formula & space group & system & theory & result \\
\hline
AsLa2Te & P6_3/mmc & - & MACE-MPA-0 (machine-learned potential) & c44 41.46 GPa; Poisson's ratio (Voigt–Reuss–Hill average) 0.266; polycrystalline longitudinal elastic wave velocity v_l 3.918 km s⁻¹; polycrystalline transverse sound velocity 2.212 km s⁻¹; Debye temperature from elastic constants 230.3 K \\
CuIn2BiSe2 & I-4m2 & - & DFT-PBEsol & c44 17.36 GPa; Poisson's ratio (Voigt–Reuss–Hill average) 0.366; polycrystalline longitudinal elastic wave velocity v_l 3.285 km s⁻¹; polycrystalline transverse sound velocity 1.509 km s⁻¹; Debye temperature from elastic constants 166.2 K \\
NdNb2Al4 & I4/mmm & - & PET-OMat-S (machine-learned potential) & c44 60.27 GPa; Poisson's ratio (Voigt–Reuss–Hill average) 0.222; polycrystalline longitudinal elastic wave velocity v_l 5.959 km s⁻¹; polycrystalline transverse sound velocity 3.560 km s⁻¹; Debye temperature from elastic constants 438.4 K \\
Cd2Hg4Se3Te3 & P3m1 & - & PET-OMat-S (machine-learned potential) & c44 12.45 GPa; Poisson's ratio (Voigt–Reuss–Hill average) 0.330; polycrystalline longitudinal elastic wave velocity v_l 2.862 km s⁻¹; polycrystalline transverse sound velocity 1.441 km s⁻¹; Debye temperature from elastic constants 149.1 K \\
C2Cr2Ta & R-3m & - & MACE-MPA-0 (machine-learned potential) & c44 79.33 GPa; Poisson's ratio (Voigt–Reuss–Hill average) 0.292; polycrystalline longitudinal elastic wave velocity v_l 6.577 km s⁻¹; polycrystalline transverse sound velocity 3.564 km s⁻¹; Debye temperature from elastic constants 543.5 K \\
NbRu4Ta3 & I4/mmm & - & PET-MAD-S 1.6 (machine-learned potential) & c44 42.44 GPa; Poisson's ratio (Voigt–Reuss–Hill average) 0.384; polycrystalline longitudinal elastic wave velocity v_l 4.422 km s⁻¹; polycrystalline transverse sound velocity 1.916 km s⁻¹; Debye temperature from elastic constants 256.6 K \\
AlLiMg2Se4 & I-42m & - & MACE-MPA-0+D3(BJ) (machine-learned potential) & c44 27.60 GPa; Poisson's ratio (Voigt–Reuss–Hill average) 0.325; polycrystalline longitudinal elastic wave velocity v_l 4.576 km s⁻¹; polycrystalline transverse sound velocity 2.333 km s⁻¹; Debye temperature from elastic constants 268.7 K \\
Cd5Se3Te3Zn & P3m1 & - & PET-MAD-S 1.6 (machine-learned potential) & c44 10.89 GPa; Poisson's ratio (Voigt–Reuss–Hill average) 0.350; polycrystalline longitudinal elastic wave velocity v_l 3.339 km s⁻¹; polycrystalline transverse sound velocity 1.603 km s⁻¹; Debye temperature from elastic constants 171.0 K \\
AuNi2Pd9 & P4/mmm & - & EAM (force field) & c44 70.37 GPa; Poisson's ratio (Voigt–Reuss–Hill average) 0.379; polycrystalline longitudinal elastic wave velocity v_l 4.506 km s⁻¹; polycrystalline transverse sound velocity 1.989 km s⁻¹; Debye temperature from elastic constants 274.5 K \\
BiFeO6SnSr & R3 & on the lattice of SrBiFeTiO6 & DFT-HSE06 & c44 80.63 GPa; largest local spin magnetic moment μ_spin 4.164 μB; Poisson's ratio (Voigt–Reuss–Hill average) 0.309; polycrystalline longitudinal elastic wave velocity v_l 6.015 km s⁻¹; polycrystalline transverse sound velocity 3.163 km s⁻¹; Debye temperature from elastic constants 455.6 K \\
Ru2Te3 & R-3 & - & SevenNet-0 (machine-learned potential) & c44 25.61 GPa; Poisson's ratio (Voigt–Reuss–Hill average) 0.363; polycrystalline longitudinal elastic wave velocity v_l 2.927 km s⁻¹; polycrystalline transverse sound velocity 1.356 km s⁻¹; Debye temperature from elastic constants 160.0 K \\
LiCr2IO6 & R3 & - & PET-OMat-S (machine-learned potential) & c44 63.95 GPa; Poisson's ratio (Voigt–Reuss–Hill average) 0.279; polycrystalline longitudinal elastic wave velocity v_l 6.174 km s⁻¹; polycrystalline transverse sound velocity 3.418 km s⁻¹; Debye temperature from elastic constants 504.9 K \\
CoFeGeRe & F-43m & - & HISS & c44 112.2 GPa; largest local spin magnetic moment μ_spin 2.079 μB; Poisson's ratio (Voigt–Reuss–Hill average) 0.409 \\
AgGa2Mn & P4/mmm & - & MACE-MPA-0 (machine-learned potential) & c44 7.64 GPa; Poisson's ratio (Voigt–Reuss–Hill average) 0.393 \\
C4Nb4V & I4/m & - & MACE-MPA-0 (machine-learned potential) & c44 111.6 GPa; Poisson's ratio (Voigt–Reuss–Hill average) 0.255; polycrystalline longitudinal elastic wave velocity v_l 7.482 km s⁻¹; polycrystalline transverse sound velocity 4.289 km s⁻¹; Debye temperature from elastic constants 619.1 K \\
Pb2CdS3 & I4/mmm & - & DFT (LDA) & c44 16.10 GPa; Poisson's ratio (Voigt–Reuss–Hill average) 0.296; polycrystalline longitudinal elastic wave velocity v_l 3.732 km s⁻¹; polycrystalline transverse sound velocity 2.009 km s⁻¹; Debye temperature from elastic constants 234.6 K \\
Co6Ir & R-3m & - & SevenNet-l3i5 (machine-learned potential) & c44 82.44 GPa; Poisson's ratio (Voigt–Reuss–Hill average) 0.312; polycrystalline longitudinal elastic wave velocity v_l 5.448 km s⁻¹; polycrystalline transverse sound velocity 2.849 km s⁻¹; Debye temperature from elastic constants 417.1 K \\
Co2Fe3Pd & P-3m1 & - & MACE-MPA-0 (machine-learned potential) & c44 61.55 GPa; Poisson's ratio (Voigt–Reuss–Hill average) 0.341; polycrystalline longitudinal elastic wave velocity v_l 5.684 km s⁻¹; polycrystalline transverse sound velocity 2.789 km s⁻¹; Debye temperature from elastic constants 401.8 K \\
Cl6TiZn & R-3 & - & PET-MAD-S 1.6 (machine-learned potential) & c44 21.47 GPa; Poisson's ratio (Voigt–Reuss–Hill average) 0.232; polycrystalline longitudinal elastic wave velocity v_l 4.465 km s⁻¹; polycrystalline transverse sound velocity 2.637 km s⁻¹; Debye temperature from elastic constants 311.0 K \\
Al2GeO6Zn & R3 & - & SevenNet-l3i5+D3(BJ) (machine-learned potential) & c44 88.55 GPa; Poisson's ratio (Voigt–Reuss–Hill average) 0.282; polycrystalline longitudinal elastic wave velocity v_l 8.193 km s⁻¹; polycrystalline transverse sound velocity 4.516 km s⁻¹; Debye temperature from elastic constants 713.8 K \\
C2CdInZr4 & P-6m2 & - & PET-MAD-S 1.6 (machine-learned potential) & c44 32.81 GPa; Poisson's ratio (Voigt–Reuss–Hill average) 0.278; polycrystalline longitudinal elastic wave velocity v_l 5.043 km s⁻¹; polycrystalline transverse sound velocity 2.797 km s⁻¹; Debye temperature from elastic constants 351.2 K \\
AsI6Li2Tl & R-3 & - & MACE-MPA-0 (machine-learned potential) & c44 4.44 GPa; Poisson's ratio (Voigt–Reuss–Hill average) 0.263; polycrystalline longitudinal elastic wave velocity v_l 2.037 km s⁻¹; polycrystalline transverse sound velocity 1.155 km s⁻¹; Debye temperature from elastic constants 112.1 K \\
Ni5PdPt4 & P4/mmm & - & PET-OMat-S (machine-learned potential) & c44 110.0 GPa; Poisson's ratio (Voigt–Reuss–Hill average) 0.324; polycrystalline longitudinal elastic wave velocity v_l 4.603 km s⁻¹; polycrystalline transverse sound velocity 2.347 km s⁻¹; Debye temperature from elastic constants 330.6 K \\
LaTa2Ge2 & I4/mmm & - & PET-OMAD-S (machine-learned potential) & c44 86.48 GPa; Poisson's ratio (Voigt–Reuss–Hill average) 0.312 \\